A surface O atom (bonded to 4 Zr; 2.6 Å below the surface's top heavy atom; one of 8 alike) of OH-terminated m-ZrO2(001) (7.5 bridging OH nm⁻²) was studied in r²SCAN on r²SCAN+rVV10 geometries, where its Bader charge of O (ground state) equals -1.34 e and its Bader charge of O (with the core hole, counting its charge) equals -0.84 e. A surface Ru atom (bonded to 6 Al and 4 Ru, and to Al of the adsorbate; level with the adsorbate-free surface's top heavy atom) beside intact adsorbed AlMe2(OiPr) on clean (110)-oriented RuAl surface (adsorbed at an areal density of 1.00/nm²) was studied in RPBE ΔSCF on r²SCAN+rVV10 geometries (remark: its lab check passed, but had no case like this; its calibration, in a metal, may not carry over; at best metastable, as a reacted form is lower), where its core-level Ru 3d5/2 binding energy (from the Fermi level, calibrated to one measured line) equals 278.55 eV. perovskite-type LaAlO3 ((110) film at -2% biaxial strain, space group Imma, pseudocubic axes a ≤ b, single domain at 0 K and fixed strain) was studied in DFT (LDA) (remark: not checked against measurements), where its lowest principal static permittivity equals 21.2, its middle principal static permittivity equals 22.6 and its highest principal static permittivity equals 23.2. Within hybrid DFT (HSE06), wurtzite GaN with Mg on 12.5% of the cation sites and Ti on 12.5% of the cation sites (stress-free, one quasi-random Ga36Mg6Ti6N48 cell) (remark: the same calculation in r2SCAN+rVV10 missed its lab check) is found to have an optical permittivity perpendicular to c of 5.32 and an optical permittivity along c of 5.52.